Relaxed structures from a DFT study of Cl on C's site next to N on C's site in SiC (P63mc); 4H polytype, on the hexagonal site of C and the hexagonal site of C

They can include metastable forms, forms that only their symmetry keeps from distorting, and reference structures, such as a clean host or a free molecule. Many lattices were held, and may come from another functional. Learned potentials proposed many of the starting structures, and made any amorphous part.

A supercell with the defect (78 C, 1 Cl, 1 N and 80 Si atoms, charge -1, net moment 1 μB), relaxed in HSE06:
160
Lattice="-6.1558 10.6622 0 7.6948 -2.6655 -10.0772 -12.3116 -5.3311 0" pbc="T T T"
Si 1.55 -2.586 -10.073
Si 4.649 -2.629 -10.076
Si -10.728 2.645 -10.071
Si 3.019 5.248 -10.072
Si 0.006 5.328 -10.07
Si 0.011 0.056 -10.039
Si 1.502 2.598 -10.032
Si -3.068 5.601 -9.998
Si -7.697 2.415 -9.906
Si -5.352 2.476 -9.936
Si -0.974 2.348 -9.833
C -6.15 -5.331 -8.192
C -3.076 -5.335 -8.193
C -7.692 -2.671 -8.192
C -4.613 -2.664 -8.196
C -1.545 -2.659 -8.204
C 1.542 -2.657 -8.184
C 4.617 -2.66 -8.188
C -9.261 -0.014 -8.176
C -6.179 -0.005 -8.19
C -3.094 0.017 -8.198
C 0.005 -0.043 -8.151
C 3.079 0 -8.186
C -10.792 2.653 -8.187
C -4.691 2.684 -8.186
C -6.166 5.317 -8.239
C -0.008 5.323 -8.18
C -3.084 5.354 -8.174
C -7.786 2.63 -8.059
C -1.573 2.685 -8.118
C 1.577 2.67 -8.143
Si -4.617 -6.233 -7.569
Si -3.075 -3.553 -7.577
Si -6.155 -3.55 -7.573
Si -0.008 -3.549 -7.58
Si -7.716 -0.897 -7.558
Si -4.629 -0.881 -7.568
Si -1.542 -0.887 -7.559
Si 4.616 -0.885 -7.56
Si -3.119 1.799 -7.583
Si 0.015 1.761 -7.611
Si -7.712 4.428 -7.557
Si -4.638 4.446 -7.57
Si -0.014 7.103 -7.556
Si 1.539 -0.89 -7.533
Si -9.296 1.751 -7.503
Si -6.211 1.766 -7.513
Si 3.087 1.776 -7.541
Si -1.548 4.444 -7.545
Si 1.535 4.422 -7.534
Si -3.082 7.135 -7.543
C -7.693 -6.225 -5.673
C -6.17 -3.54 -5.687
C -3.065 -3.545 -5.69
C -7.706 -0.877 -5.664
C -4.625 -0.88 -5.677
C -1.543 -0.882 -5.66
C -12.325 1.771 -5.66
C -3.095 1.783 -5.678
C 0.004 1.767 -5.664
C -10.769 4.423 -5.685
C -7.691 4.44 -5.674
C -4.623 4.447 -5.676
C -1.546 4.446 -5.656
C -6.16 7.106 -5.682
C -3.084 7.109 -5.658
C -9.227 -3.563 -5.644
C -10.784 -0.897 -5.639
C 1.553 -0.888 -5.636
C -9.267 1.763 -5.621
C -6.169 1.771 -5.635
Si -6.138 -5.323 -5.076
Si -4.615 -2.673 -5.072
Si -1.54 -2.658 -5.056
Si -7.696 -2.649 -5.06
Si -1.536 2.657 -5.057
Si -9.242 5.34 -5.067
Si -9.213 -5.334 -5.016
Si -9.246 -0.004 -5.018
Si -6.16 0.002 -5.036
Si -3.084 0.007 -5.05
Si 0.007 0.008 -5.034
Si 1.533 2.649 -5.033
Si -10.793 2.663 -5.031
Si -7.712 2.666 -5.035
Si -4.622 2.667 -5.046
Si -6.162 5.331 -5.045
Si -3.084 5.33 -5.038
Si -0.007 5.327 -5.029
Si -4.624 7.993 -5.037
Si -1.544 7.997 -5.039
C -7.682 -2.621 -3.178
C -4.613 -2.6 -3.172
C -3.065 0.014 -3.154
C -13.862 2.653 -3.153
C -7.701 2.674 -3.151
C -4.609 2.672 -3.163
C -1.531 2.665 -3.157
C -12.345 5.31 -3.187
C -9.186 5.309 -3.174
C -6.154 5.329 -3.159
C -3.082 5.326 -3.15
C -7.695 8 -3.163
C -4.626 7.984 -3.153
C -9.187 -5.33 -3.105
C -10.758 -2.678 -3.136
C -12.31 -0.005 -3.143
C -9.235 0.01 -3.134
C -6.15 0.023 -3.15
C 0.023 -0.002 -3.134
C -10.793 2.676 -3.145
Si -10.764 6.23 -3.049
Si -7.636 -4.375 -2.561
Si -10.732 -4.458 -2.489
Si -12.298 -1.786 -2.52
Si -9.23 -1.763 -2.526
Si -3.066 -1.757 -2.532
Si -6.143 -1.737 -2.53
Si -13.853 0.875 -2.519
Si -10.777 0.899 -2.515
Si -7.691 0.908 -2.508
Si -4.605 0.904 -2.525
Si -1.516 0.894 -2.523
Si -15.399 3.531 -2.51
Si -12.34 3.558 -2.523
Si -9.24 3.553 -2.518
Si -6.15 3.551 -2.524
Si -3.07 3.55 -2.523
Si -7.683 6.225 -2.522
Si -4.622 6.204 -2.504
Si -6.154 8.879 -2.518
N -13.528 6.537 -0.853
C -9.27 3.514 -0.651
C -7.65 6.264 -0.651
C -10.665 -4.493 -0.585
C -12.272 -1.801 -0.623
C -9.208 -1.763 -0.634
C -6.129 -1.674 -0.629
C -13.846 0.841 -0.624
C -10.782 0.908 -0.624
C -7.682 0.919 -0.617
C -4.584 0.911 -0.626
C -1.491 0.892 -0.624
C -15.473 3.405 -0.636
C -6.121 3.519 -0.646
C -3.053 3.542 -0.626
C -12.39 3.562 -0.643
Cl -10.737 6.246 -0.624
C -4.635 6.155 -0.614
C -9.206 8.923 -0.625
C -6.161 8.872 -0.621
Si -7.642 -2.589 -0.052
Si -13.824 -2.667 -0.003
Si -10.725 -2.694 0.001
Si -12.296 -0.018 -0.006
Si -9.224 0.032 -0.011
Si -13.898 2.604 -0.01
Si -10.81 2.703 -0.008
Si -4.596 2.673 -0.006
Si -3.086 5.309 -0.004
